Crystal & Case & Functional & Remark & Result \\
\hline
O_i near the SiO$_{2}$/4H-SiC(11$\bar{2}$0) interface & 1.7 Å into the amorphous SiO2 from interface 1, bonded to 1 O + 1 Si at charge 0, bonded to 2 Si at charge -2 & HISS & one site in one model; its rebonding leaves an atom further out short of a bond; its depth differs with its charge; the same calculation in HSE06 missed its lab check & effective correlation energy U (charge -1) 1.56 eV \\
H_i near the a-HfO$_{2}$/a-SiO$_{2}$ interface & 4.0 Å into the amorphous HfO2 from interface 1, bonded to 1 O at charge +2, bonded to 3 Hf at charge -1 & HISS & one site in one model; the H stays a proton, with its electrons on the stack's own atoms; its depth differs with its charge; the same calculation in HSE06 missed its lab check & effective correlation energy U (charge 0) -3.26 eV \\
near-interfacial H_i defect in the a-HfO$_{2}$/single-layer WS$_{2}$ heterostructure & 0.4 Å into the monolayer WS2 from interface 2, bonded to 1 O at charge +1, bonded to 1 Hf at charge -1 & TASK & one site in one model; the same calculation in HSE06 missed its lab check & effective correlation energy U (charge 0) -2.62 eV \\
V_O near the interface of amorphous HfO$_{2}$ deposited on monolayer MoS$_{2}$ & 3.0 Å into the amorphous HfO2 from interface 2, at a site bonded to 4 Hf & TASK & one site in one model; a nearby site is lower; a lower state of another sort isn't counted; a lower structure may be missing; the same calculation in HSE06 missed its lab check & effective correlation energy U (charge +1) 0.08 eV \\
O_i near the a-HfO$_{2}$/a-Al$_{2}$O$_{3}$ interface & 0.9 Å into the amorphous HfO2 from interface 1, bonded to 1 Hf + 1 O at charge +2, bonded to 2 Al + 1 Hf at charge -2 & DFT-HSE06 & one site in one model; includes a wider rearrangement of the stack; not converged with the cell's size; this method missed its lab check & effective correlation energy U (charge +1) 0.63 eV \\
N_O defect near the interface between amorphous HfO$_{2}$ and the amorphous InGaZn$_{4}$O$_{7}$ beneath it & 0.2 Å into the amorphous InGaZn4O7 from interface 2, at a site bonded to 2 Hf + 1 Zn & DFT-r2SCAN & one site in one model; includes a wider rearrangement of the stack; not converged with the cell's size; the same calculation in HSE06 missed its lab check & effective correlation energy U (charge +4) 0.63 eV; effective correlation energy U (charge +3) 0.65 eV; effective correlation energy U (charge +2) -0.43 eV \\
near-interface V_Ga, fully strained (pseudomorphic) Al$_{0.25}$Ga$_{0.75}$N on GaN(0001) & 6.1 Å into the Al0.25Ga0.75N from interface 2, the N face, (000-1), of GaN against Al0.25Ga0.75N, at a site bonded to 4 N & DFT-HSE06 & one site in one model; a broken-symmetry spin state; this method missed its lab check & effective correlation energy U (charge 0) 0.71 eV \\